{"compound": "Ba3MgO6Pt", "space_group": "R-3c, no. 167", "system": "(11-20) facet, terminated by 2 Ba, with 2 O beneath, from the bulk band edges", "method": "HSE06", "ionization potential [eV]": 3.64}